First-principles data

| compound | case | method | remark | result |
|---|---|---|---|---|
| strained Si(001)-2x1:H (+3.0% in-plane, negative for compression) | reaction PH3(g) + H* → PH2* + H2(g) (exchange with a surface group; the two bonds swap partners) at a surface Si atom, 2.51 nm² cell | transition-state theory on r2SCAN+rVV10 | not checked against measurements | log10 of the rate of crossing the barrier in s⁻¹ (from the gas at 1 Torr, per free site, 400 °C) -11.3; log10 of the rate of crossing the barrier in s⁻¹ (from the gas at 1 Torr, per free site, 600 °C) -7.9; log10 of the rate of crossing the barrier in s⁻¹ (from the gas at 1 Torr, per free site, 800 °C) -5.8; log10 of the rate of crossing the barrier in s⁻¹ (from the gas at 1 Torr, per free site, 1000 °C) -4.3; log10 of the rate constant of crossing the barrier in s⁻¹ (from the adsorbed state, 400 °C) -3.4 |
| otherwise H-covered 4H-SiC(000-1) | reaction H(g) + SiH2Cl* → SiH2* + HCl(g) (abstraction by a radical) at a surface C atom, a neighbouring C bears H, 0.98 nm² cell | transition-state theory on HSE06-D3(BJ)//r2SCAN+rVV10 with a CCSD(T) cluster correction | r2SCAN+rVV10 missed its lab check on barriers | log10 of the rate of crossing the barrier in s⁻¹ (from the gas at 1 Torr, per free site, 1100 °C) 2.5; log10 of the rate of crossing the barrier in s⁻¹ (from the gas at 1 Torr, per free site, 1350 °C) 3.0; log10 of the rate of crossing the barrier in s⁻¹ (from the gas at 1 Torr, per free site, 1600 °C) 3.4 |